First-principles data

| Formula | Space group | System | Functional | Remark | Result |
|---|---|---|---|---|---|
| HfTi3C3N | R3m | -1.5% biaxial strain in the (0001) plane | PBEsol | - | average DOS within approximately ±0.2 eV of the Fermi level 0.185 states/eV per atom; energy difference ΔE with respect to the unstrained lattice 9.046 meV per atom; average in-plane stress (σ_xx + σ_yy)/2 (tensile > 0) -9.378 GPa |
| Mn3Al | I4/mmm | +2% biaxial strain in the (001) plane | PBEsol | - | average DOS within approximately ±0.2 eV of the Fermi level 0.933 states/eV per atom; ⟨v_F⟩ 2.550 10⁵ m/s; spin polarization near the Fermi level -53.61 %; max. atomic spin moment m_s 2.538 μ_B; energy difference ΔE with respect to the unstrained lattice 3.161 meV per atom; average in-plane stress (σ_xx + σ_yy)/2 (tensile > 0) 2.199 GPa |
| body-centered cubic Nb | - | at a pressure of 4 GPa | WC | - | average DOS within approximately ±0.2 eV of the Fermi level 1.446 states/eV per atom; ⟨v_F⟩ 5.850 10⁵ m/s |
| CoNi2 | Fm-3m | - | optB88-vdW | doubtful: the average over energy may be far from the value at the Fermi level itself, and can even change the other way | average DOS within approximately ±0.2 eV of the Fermi level 1.823 states/eV per atom |
| WZrS4 | P-6m2 | -1.5% biaxial strain in the (0001) plane | PBE+D3(BJ) | doubtful: the k-mesh, or the interpolation on it, may be too coarse | average DOS within approximately ±0.2 eV of the Fermi level 0.164 states/eV per atom |
| RuPtO4 | Cmmm | +1.5% uniaxial strain along [010] | PBEsol | - | average DOS within approximately ±0.2 eV of the Fermi level 0.614 states/eV per atom; energy difference ΔE with respect to the unstrained lattice 2.619 meV per atom; uniaxial stress (tension positive) 5.625 GPa |
| TaWSe2Te2 | No. 187 | - | LDA | - | average DOS within approximately ±0.2 eV of the Fermi level 0.548 states/eV per atom |
| A15 PtNb3 | No. 223 | +3% (111) biaxial strain, out-of-plane dimension fixed | r2SCAN | - | average DOS within approximately ±0.2 eV of the Fermi level 1.241 states/eV per atom; energy difference ΔE with respect to the unstrained lattice 41.66 meV per atom; average in-plane stress (σ_xx + σ_yy)/2 (tensile > 0) 12.44 GPa |
| NbPF | No. 187 | - | PBE+D3(BJ) | - | average DOS within approximately ±0.2 eV of the Fermi level 0.423 states/eV per atom |
| Al4ZnAg2Pd | No. 38 | +0.8% isotropic strain within the (010) plane | WC | - | average DOS within approximately ±0.2 eV of the Fermi level 0.256 states/eV per atom; average in-plane stress (σ_xx + σ_yy)/2 (tensile > 0) 1.193 GPa |
| ε-FeSi-type NiSi | - | +2% uniaxial deformation along [001], cell otherwise fixed | PBEsol | - | average DOS within approximately ±0.2 eV of the Fermi level 0.339 states/eV per atom; energy difference ΔE with respect to the unstrained lattice 3.167 meV per atom; uniaxial stress (tension positive) 4.559 GPa |
| ordered Ta0.5Nb0.5O2 | No. 65 | - | PBE | - | average DOS within approximately ±0.2 eV of the Fermi level 0.485 states/eV per atom |